Computed values

Task: estimate the TM result for a sheet of Se4Tl4Zr in C2/m, #12 (1-layer-thick film).
Answer: ionization potential 4.6 eV

Q: What does BEEF-vdW give for a Br2Po2Th(001) slab in C2/m, #12 (13.5 Å thin film)?
A: The ionization potential is 5.1 eV.

Q: What does r2SCAN give for a PdRhSe3(10-10) slab in R-3, #148 (3.7 Å thin film)?
A: The ionization potential is 5.2 eV.

Task: estimate the r2SCAN+rVV10 result for a NaNiO2(010) slab in Pmmn, #59 (6.8 Å thin film).
Answer: ionization potential 4.3 eV